Q: What does transition-state theory on optB88-vdW//r2SCAN+rVV10 give for the reaction O-H* + AlEt3 → O-AlEt2* + C2H6 (AlEt3 = triethylaluminium) on methylated amorphous SiO2 (a model of SiOCH), with 2.8 Si-CH3 and 1.4 OH per nm² (1.45 nm² cell, gas at 10 Pa) (remark: not checked against measurements; one patch of a glass that a learned potential made; the slab may have a lower form)?
A: The Arrhenius desorption energy E_des of the gaseous product, T = 250 °C is 0.44 eV and the lg(k_des/s⁻¹) for gaseous product desorption, T = 250 °C is 10.7.